DFT results

According to r2SCAN meta-GGA, a neutral Ir vacancy in Ta₂IrGa₃ in P6₃/mmc, #194 (36 atoms per supercell) (remark: doubtful: the result may have an error that comes from the set-up or the analysis) has a mean outward displacement of first-shell atoms from the defect site of -0.207 Å. According to r2SCAN meta-GGA, neutral antisite In on the Ni sublattice (site 1 of 2) in Ni₆InSn in P6̄m2, #187 (24 atoms per supercell) has a mean outward displacement of first-shell atoms from the defect site of 0.066 Å and a maximum atomic displacement in the host lattice of 0.144 Å. At the DFT (PBEsol) level, a neutral Mn vacancy in MnFeCo₂ in I4̄m2, #119 (32 atoms per supercell) (remark: doubtful: the cells may be in different spin or electronic states, so their differences needn't come from the stated change) shows a mean outward displacement of first-shell atoms from the defect site of -0.033 Å and a maximum atomic displacement in the host lattice of 0.050 Å. According to r2SCAN meta-GGA, a neutral N vacancy (site 4 of 5) in Hf₃TiN₄ in C2/m, #12 (48 atoms per supercell) has a mean outward displacement of first-shell atoms from the defect site of -0.008 Å and a maximum atomic displacement in the host lattice of 0.060 Å. At the r2SCAN meta-GGA level, a neutral As vacancy (site 2 of 3) in In₅AlAs₃Sb₃ in P3m1, #156 (36 atoms per supercell) shows a mean outward displacement of first-shell atoms from the defect site of -0.379 Å and a maximum atomic displacement in the host lattice of 1.017 Å. At the r2SCAN meta-GGA level, a neutral Ni vacancy in Ir2Ni in Pnma (24-atom cell) shows a mean outward displacement of first-shell atoms from the defect site of -0.026 Å and a maximum atomic displacement in the host lattice of 0.049 Å. At the r2SCAN meta-GGA level, a neutral Ga vacancy (12-fold site) in ScRhGa₅ in P4/mmm, #123 (28 atoms per supercell) shows a mean outward displacement of first-shell atoms from the defect site of -0.033 Å and a maximum atomic displacement in the host lattice of 0.086 Å. According to r2SCAN meta-GGA, a neutral O vacancy (site 1 of 2) in La₄Cu₃S₄O₄ in Fmm2, #42 (30 atoms per supercell) has a mean outward displacement of first-shell atoms from the defect site of 0.198 Å and a maximum atomic displacement in the host lattice of 0.228 Å.